Computed values

| compound | symmetry | method | result |
|---|---|---|---|
| SrCaCu2O4 | #139 | r²SCAN+U | abs(C_Q) for Ca 1.49 MHz; highest Ca NQR frequency 0.318 MHz; EFG tensor eigenvalue V_zz for Cu -2.95 ×10²¹ V/m²; Cu quadrupolar asymmetry parameter η_Q 0.00; abs(C_Q) for Cu 15.7 MHz; highest Cu NQR frequency 7.83 MHz |
| LaLuNi2Si4 | #38 | r²SCAN | abs(C_Q) for Lu 407 MHz; highest Lu NQR frequency 85.5 MHz |
| CaLa8Co2 | C2/m | r²SCAN | abs(C_Q) for Co 104 MHz; highest Co NQR frequency 22.2 MHz |
| GdBiO4 | #15 | r²SCAN | abs(C_Q) for Bi 193 MHz; highest Bi NQR frequency 32.2 MHz |
| Mg4NiRh | #97 | r²SCAN | abs(C_Q) for Ni 33.0 MHz; highest Ni NQR frequency 16.5 MHz; EFG tensor eigenvalue V_zz for Rh -13.5 ×10²¹ V/m²; Rh quadrupolar asymmetry parameter η_Q 0.00 |
| Ca2MgNiGa6 | #164 | r²SCAN | abs(C_Q) for Mg 3.95 MHz; highest Mg NQR frequency 1.18 MHz; EFG tensor eigenvalue V_zz for Ni 0.45 ×10²¹ V/m²; Ni quadrupolar asymmetry parameter η_Q 0.00; abs(C_Q) for Ni 1.76 MHz; highest Ni NQR frequency 0.879 MHz |
| Sr2PtAlO6 | #2 | r²SCAN | abs(C_Q) for Al 0.357 MHz; highest Al NQR frequency 0.097 MHz |
| Rb2OsBr4Cl2 | #12 | r²SCAN+rVV10 | abs(C_Q) for Br 296 MHz; highest Br NQR frequency 150 MHz; EFG tensor eigenvalue V_zz for Cl 15.7 ×10²¹ V/m²; Cl quadrupolar asymmetry parameter η_Q 0.09; abs(C_Q) for Cl 31.0 MHz; highest Cl NQR frequency 15.5 MHz |
| MgGeIrO6 | #163 | r²SCAN | abs(C_Q) for Ge 9.49 MHz; highest Ge NQR frequency 1.58 MHz; EFG tensor eigenvalue V_zz for O -6.31 ×10²¹ V/m²; O quadrupolar asymmetry parameter η_Q 0.92; abs(C_Q) for O 3.91 MHz; highest O NQR frequency 1.05 MHz |
| Ce2BiN | #129 | r²SCAN+rVV10 | abs(C_Q) for N 0.468 MHz; highest N NQR frequency 0.374 MHz |
| Ba3YMnS6 | R-3c | r²SCAN+rVV10 | abs(C_Q) for S 9.49 MHz; highest S NQR frequency 4.76 MHz |
| Ca2Rh5B2Bi | #127 | r²SCAN | abs(C_Q) for B 0.574 MHz; highest B NQR frequency 0.325 MHz; EFG tensor eigenvalue V_zz for Bi 43.2 ×10²¹ V/m²; Bi quadrupolar asymmetry parameter η_Q 0.00; abs(C_Q) for Bi 441 MHz; highest Bi NQR frequency 73.5 MHz |
| VRuP | #62 | r²SCAN | abs(C_Q) for Ru 23.6 MHz; highest Ru NQR frequency 6.92 MHz; EFG tensor eigenvalue V_zz for P -1.97 ×10²¹ V/m²; P quadrupolar asymmetry parameter η_Q 0.89 |
| Zr5Ga2Sb2 | #64 | r²SCAN | abs(C_Q) for Sb 86.7 MHz; highest Sb NQR frequency 24.2 MHz |
| Ba2Ir3CuSb4 | P-4m2 | r²SCAN | abs(C_Q) for Cu 4.06 MHz; highest Cu NQR frequency 2.03 MHz |
| C26H18Br2N2Ni | #2 | r²SCAN+rVV10 | abs(C_Q) for Ni 49.6 MHz; highest Ni NQR frequency 26.4 MHz; EFG tensor eigenvalue V_zz for Br 45.6 ×10²¹ V/m²; Br quadrupolar asymmetry parameter η_Q 0.16; abs(C_Q) for Br 340 MHz; highest Br NQR frequency 171 MHz |